{"compound": "CuMo2Cl7", "space_group": "P-1", "method": "r2SCAN", "density [g/cm³]": 3.60, "formation energy ΔEcp relative to the most competing phases [meV atom⁻¹]": 22, "cohesive energy per atom [eV/atom]": 3.49}
{"compound": "Cs2ReCl4F2", "space_group": "C2/m", "method": "r2SCAN+rVV10", "density [g/cm³]": 4.49, "formation energy ΔEcp relative to the most competing phases [meV atom⁻¹]": 42, "cohesive energy per atom [eV/atom]": 3.89}